First-principles data

## BeSiAsP (I2<sub>1</sub>2<sub>1</sub>2<sub>1</sub>, No. 24)
r2SCAN shifted to the HSE06 gap results
refractive index for 589 nm light polarised parallel to the a-axis: 3.23
b-axis refractive index at 589 nm: 3.23
refractive index n in the crystallographic c direction at λ = 589 nm: 3.24

## Ba2CaBi2CuF14 (C2/c)
r²SCAN results
total magnetic moment per atom: 0.1 μB per atom

## ScZnAl<sub>2</sub> (Cmcm, No. 63)
r²SCAN results
average net Bader charge per Sc atom: 1.35 e
average net Bader charge per Zn atom: -0.83 e
average net Bader charge per Al atom: -0.26 e

## HfZrCo<sub>4</sub>B<sub>4</sub> (P4/mmm, No. 123)
r²SCAN results
shortest B–B distance: 1.98 Å
Co–B nearest-neighbor distance: 2.05 Å
Hf–B nearest-neighbor distance: 2.63 Å
Zr–B nearest-neighbor distance: 2.64 Å

## Ca<sub>2</sub>HfMoO<sub>6</sub> (P2<sub>1</sub>/c, No. 14)
r2SCAN+U results
site-averaged Mo spin moment (incl. induced contributions): 2 Bohr magnetons

## BaCuAs<sub>2</sub>O<sub>7</sub> (P2<sub>1</sub>/c, No. 14)
r2SCAN+U results
number of electrons in occupied 4p states per As atom: 1.2
occupied As 4p band center relative to the valence band maximum: -4.64 eV
number of electrons in occupied 2p states per O atom: 5.0
occupied O 2p band center relative to the valence band maximum: -2.35 eV

## Ag<sub>2</sub>O<sub>3</sub> (Fdd2, No. 43)
r2SCAN shifted to the HSE06 gap results
calculated excess of the optical onset over the energy gap: 0.25 eV
direct optical absorption onset E<sub>onset</sub> at 10 μm⁻¹: 2.29 eV
α<sub>dir</sub>(589 nm): 2.9 per μm
ideal solar conversion efficiency of a 0.5 micron thick PV cell without phonon-assisted absorption: 19.2 %

## K<sub>3</sub>AgHf<sub>3</sub>S<sub>8</sub> (R-3m, No. 166)
r²SCAN results
calculated minimum direct band gap with spin-orbit coupling: 0.45 eV

## Rb<sub>2</sub>YOsO<sub>6</sub> (Fm-3m, No. 225), 189Os Mössbauer parameters
r²SCAN results
Os isomer shift relative to a ¹⁸⁹Ir source: -1.72 mm/s

## Mg<sub>3</sub>TiO<sub>2</sub>(BO<sub>3</sub>)<sub>2</sub> (Pmc2<sub>1</sub>, No. 26)
r²SCAN results
electron band mass: 6.00 m_0

## TiFe<sub>3</sub>Ni<sub>12</sub> (P4/mmm, No. 123)
r²SCAN results
volume magnetization μ<sub>0M</sub>: 1.08 T
spin polarisation P(E<sub>F</sub>): -61 %

## CuZnGaSe3 (Cm)
r²SCAN results
n-type DOS effective mass: 0.096 m_0
effective density of states at the conduction band edge at 300 K: 7.4e+17 cm^-3
ΔE to next CB: 1.85 eV
hole effective mass m<sub>h</sub>*: 0.62 m_0
DOS effective mass m*<sub>DOS</sub> (holes): 2.0 m_0
N<sub>v</sub> at 300 K: 7.3e+19 cm^-3